crystal & symmetry & case & theory & remark & work function [eV] \\
\hline
BaAg & Pnma & (010) surface, 4.9 Å film & DFT (LDA) & doubtful & 2.71 \\
Sr2MgZn & - & (110) film, about 8 Å thick & DFT-PBEsol & - & 2.90 \\
HfZr$_{2}$Rh$_{3}$ intermetallic & - & (001) thin film, thickness t ≈ 15 Å (ordered-cell indices), Co substitution at the outermost Rh sites & DFT-HSE06 & - & 3.92 \\
CrRu$_{3}$ intermetallic & Pmmn & (001) slab, film thickness 13.8 Å & optB88-vdW & - & 4.61 \\
CuNb$_{2}$C MAX phase & - & (11$\bar{2}$0) slab, film thickness 7.8 Å & DFT-r2SCAN & - & 3.22 \\
Fe$_{2}$Hf$_{3}$Si$_{4}$ (iron hafnium silicide) & C2/m & (010) slab, film thickness 5.8 Å & DFT-HSE06 & - & 4.36 \\
SrMg$_{2}$Rh$_{2}$ intermetallic & P4/mbm & (100) slab, film thickness 11.6 Å & HISS & - & 3.76 \\
LaTi$_{2}$Ga$_{4}$ intermetallic & I4/mmm & (100) slab, film thickness 6.8 Å & HISS & - & 4.44 \\
NiCr$_{2}$S$_{4}$ (nickel chromium sulfide) & C2/m & (001) slab, film thickness 5.1 Å & DFT-PBEsol & - & 5.36 \\
Zr2AgAl & I4/mmm & (100) surface, 6.4 Å film & DFT-r2SCAN & - & 3.83 \\
ScAu$_{3}$ intermetallic & Pmmn & (100) slab, film thickness 9.6 Å & DFT (LDA) & - & 4.82 \\
VMo$_{6}$ intermetallic & R$\bar{3}$m & (0001) slab, film thickness 12.6 Å & DFT-HSE06 & - & 3.91 \\
Ba$_{4}$InO (barium indium oxide) & I4$_{1}$/a & (001) slab, film thickness 9.0 Å & DFT-PBEsol & - & 2.10 \\
ZnInGa intermetallic & C2/m & (001) slab, film thickness 17.9 Å & rev-vdW-DF2 & - & 4.14 \\
Rh$_{2}$Sn$_{3}$ intermetallic & P6$_{3}$/mmc & (11$\bar{2}$0) slab, film thickness 6.3 Å & HSE12s & - & 4.65 \\
Au$_{7}$Zn$_{2}$Ga$_{2}$ intermetallic & Imm2 & (010) slab, film thickness 18.5 Å & DFT-r2SCAN & - & 4.73 \\